crystal & space group & system & functional & remark & result & experiment \\
\hline
monoclinic ordered ZnS₀.₈Se₀.₂ & #8 & (010) face, 7.7 Å thin film & Stillinger-Weber (force field) & - & γ_surf 1.12 J m-2 & - \\
CoCuRh4O8 & F-43m & - & DFT-PBE & - & largest on-site spin moment 2.499 Bohr magnetons & - \\
monoclinic SnHfS₂Se₂ & #10 & two-dimensional (2D) nanosheet, 2 layers thick & DFT (LDA) & - & work function 6.11 eV & - \\
monoclinic ordered In₀.₅Ga₀.₅Sb & #8 & - & DFT-r2SCAN & - & density of states within about 0.4 eV of the Fermi energy 0.364 states/eV per atom & - \\
monoclinic VCr₂Te₄ & #12 & - & DFT-PBE & - & density of states within about 0.2 eV of the Fermi energy 0.531 states/eV per atom; spin polarization near E_F 81.26 %; largest on-site spin moment 3.270 Bohr magnetons & - \\
MnP-type PdGe & #62 & (010) face, 7.2 Å thin film & DFT-PBE & - & mean distance to the closest neighbouring atom 2.484 angstrom; film thickness t from the outermost nuclear positions 5.228 angstrom; shortest interatomic contact 2.464 angstrom & - \\
orthorhombic Zn₂CaBa₃N₄ & #38 & - & MACE-MPA-0 (machine-learned potential) & - & heat of formation -0.48 eV/atom & - \\
cubic AlCuCo & #216 & - & DFT (LDA) & - & net magnetic moment μ 0.00 μB/atom & - \\
SiC & P-6m2 & - & rev-vdW-DF2 & - & heat of formation 0.24 eV/atom & SiC (phase not stated): formation enthalpy = -65.3 kJ/mol (298 K) \\
orthorhombic ordered In₀.₅Ga₀.₅P & #31 & (100) face, 6.0 Å thin film & PET-OMAD-S (machine-learned potential) & - & γ_surf 0.70 J m-2 & - \\
trigonal ordered InP₀.₅Sb₀.₅ & #156 & (11-20) face, 13.3 Å thin film & DFT-PBE & - & γ_surf 0.28 J m-2 & - \\
orthorhombic MoWSTe₃ & #44 & - & rev-vdW-DF2 & - & hole effective mass m_h* harmonically averaged over directions 0.631 mₑ & - \\
orthorhombic ordered Cd₀.₂₅Hg₀.₇₅Te & #25 & Ga substituting for Hg (Ga_Hg) (site 1 of 4), doped with 8.33% gallium & DFT-r2SCAN & - & unit-cell parameter a 4.625 angstrom; lattice parameter b 18.81 angstrom; unit-cell parameter c 6.512 angstrom; mean distance between the dopant and its 4 nearest neighbours 2.694 angstrom; relative variation of the volume per atom -0.097 % & - \\
Mg2Cu2SnSb & Pmn21 & (100) surface, 4.3 Å film & PET-OMat-S (machine-learned potential) & - & γ_surf 0.78 J m-2 & - \\
orthorhombic Nb₃AsP₂ & #44 & (010) face, 5.1 Å thin film & DFT-PBE & - & work function 4.55 eV & - \\
monoclinic ordered In₀.₄Ga₀.₆As & #5 & (100) face, 4.6 Å thin film & DFT-PBEsol & - & γ_surf 0.92 J m-2 & - \\
Sn2GeSSe5 & Cm & sheet, 2 layers & DFT (LDA) & doubtful & E_vac − E_VBM 6.15 eV & - \\
tetragonal BiOI & P4/nmm & sheet, 3 layers & HSE06@PBE & - & calculated E_g 2.31 eV & bulk BiOI (P4/nmm): band gap = 1.89 eV \\
monoclinic SnVSe₄ & #10 & - & PBE+D3(BJ) & - & density of states within about 0.2 eV of the Fermi energy 0.558 states/eV per atom; spin polarization near E_F 48.10 %; largest on-site spin moment 0.931 Bohr magnetons & - \\
WMoSe4 & - & Sb substituting for Se (next to 2 Mo and 1 W) in a sheet, 1 in 24 & DFT-PBEsol & - & work function 5.16 eV & - \\
monoclinic SnTaS₄ & #10 & - & PET-OMat-S (machine-learned potential) & doubtful: it includes the strain energy of another functional's geometry & heat of formation -0.67 eV/atom & - \\
trigonal Mo₃TiCN₃ & #156 & - & DFT-r2SCAN & - & density of states within about 0.4 eV of the Fermi energy 0.359 states/eV per atom; spin polarization near E_F -8.23 %; largest on-site spin moment 0.394 Bohr magnetons & - \\
L10 AuAg & #123 & - & PET-OMat-S (machine-learned potential) & - & mean atomic volume 17.8 A^3/atom & - \\
beta-tin-type InSb & #119 & (100) face, 11.9 Å thin film & revPBE & - & work function 4.24 eV & InSb (zinc blende, F-43m): work function = 4.77 eV \\
orthorhombic Cd₃TeS₂ & #36 & - & DFT-PBEsol & - & mean atomic volume 27.6 A^3/atom & - \\
monoclinic VTi₂HfO₈ & #6 & neutral Hf on the Ti site (Hf_Ti) (site 2 of 2), 24 atoms per supercell & DFT-r2SCAN & - & mean outward relaxation of the nearest neighbours around the defect 0.087 angstrom; max. displacement of host atoms 0.107 angstrom & - \\
tetragonal Ag₃Ni & #123 & (110) face, 8.0 Å thin film & EAM (force field) & - & γ_surf 1.06 J m-2 & - \\
Hf4GeSiN8 & C2/m & - & DFT-PBEsol & - & mean atomic volume 11.8 A^3/atom & - \\
MnFePtCo & P4mm & (110) surface, 6.1 Å film & DFT-PBE & - & mean distance to the closest neighbouring atom 2.489 angstrom; film thickness t from the outermost nuclear positions 4.359 angstrom; shortest interatomic contact 2.326 angstrom & - \\
trigonal AlCuNi & #156 & neutral N interstitial defect (Nᵢ), 27-atom supercell, elemental reference states & optB88-vdW & doubtful: it includes the strain energy of another functional's geometry & defect formation enthalpy ΔH_f 0.50 eV & - \\
orthorhombic Li₃BS₃ & #62 & Si substituting for B (Si_B), sublattice concentration 1/4 & DFT-PBEsol & - & unit-cell parameter a 8.081 angstrom; lattice parameter b 10.03 angstrom; unit-cell parameter c 6.211 angstrom; mean distance between the dopant and its 3 nearest neighbours 2.133 angstrom; relative variation of the volume per atom 1.052 % & - \\
CdPtY & - & thin film exposing the (110) face, thickness ~8 Å, Mg replacing the outermost Cd atoms & DFT-PBEsol & - & density of states within about 0.2 eV of the Fermi energy 0.628 states/eV per atom & - \\